Simulation summary

crystal & symmetry & system & functional & remark & result \\
\hline
HfMo2Ga2 & P4/mbm & (100) slab, film thickness 10.3 Å & r²SCAN & - & electronic density of states near the Fermi level (within about 0.2 eV) 0.651 states/eV per atom \\
Mg5Sb & Cmmm & (100) surface, 8.9 Å film & LDA & doubtful: the k-mesh, or the interpolation on it, may be too coarse & electronic density of states near the Fermi level (within about 0.2 eV) 0.425 states/eV per atom \\
W2N3 & P63/mmc & - & LDA & - & electronic density of states near the Fermi level (within about 0.2 eV) 0.424 states/eV per atom \\
Co4Ni3 & Immm & (110) surface, 4.0 Å film & GGA-PBEsol & - & electronic density of states near the Fermi level (within about 0.2 eV) 1.175 states/eV per atom; spin polarization ratio near the Fermi energy -71.93 %; largest single-site spin moment (m_max) 1.819 μB \\
Mg4Ag3 & I4/mmm & (100) surface, 5.0 Å film & HISS & doubtful & electronic density of states near the Fermi level (within about 0.2 eV) 0.305 states/eV per atom \\
Zr3N2 & R3m & (11-20) slab, film thickness 4.8 Å & GGA-PBEsol & - & electronic density of states near the Fermi level (within about 0.2 eV) 0.844 states/eV per atom \\
SrHfIr2Al & I-4m2 & (100) slab, film thickness 4.2 Å & HSE06 & - & electronic density of states near the Fermi level (within about 0.2 eV) 0.634 states/eV per atom \\
BaPt2As2 & I4/mmm & (100) surface, 4.5 Å film & LDA & - & electronic density of states near the Fermi level (within about 0.2 eV) 0.882 states/eV per atom \\
AuIn & P6_3/mmc & (10-10) slab, film thickness 7.4 Å & HSE06 & doubtful & electronic density of states near the Fermi level (within about 0.2 eV) 0.397 states/eV per atom \\
IrAg2CuAl4 & P3m1 & (11-20) slab, film thickness 6.3 Å & HSE06 & doubtful: the cells may differ in a second way, such as a distortion that only some of them made, so their differences needn't come from the stated change & electronic density of states near the Fermi level (within about 0.2 eV) 0.375 states/eV per atom \\
Co2Pt3Cu & P4/mmm & (101) slab, film thickness 5.2 Å & AM05 & - & electronic density of states near the Fermi level (within about 0.2 eV) 1.163 states/eV per atom; spin polarization ratio near the Fermi energy -52.53 %; largest single-site spin moment (m_max) 2.018 μB \\
Ti4FePd3 & P4/mmm & (110) surface, 10.0 Å film & LDA & - & electronic density of states near the Fermi level (within about 0.2 eV) 1.067 states/eV per atom \\
AgSn5 & Cmmm & (010) slab, film thickness 22.0 Å & LDA & doubtful & electronic density of states near the Fermi level (within about 0.2 eV) 0.453 states/eV per atom \\
La3Ta2N6 & I4/mmm & (101) surface, 4.0 Å film & r2SCAN+SOC & - & electronic density of states near the Fermi level (within about 0.2 eV) 0.485 states/eV per atom \\
TiCoAl4 & Amm2 & (010) slab, film thickness 7.8 Å & r²SCAN & - & electronic density of states near the Fermi level (within about 0.2 eV) 0.599 states/eV per atom \\
Ca8Rh & Fm-3m & (111) slab, film thickness 19.1 Å & GGA-PBEsol & doubtful & electronic density of states near the Fermi level (within about 0.2 eV) 0.939 states/eV per atom \\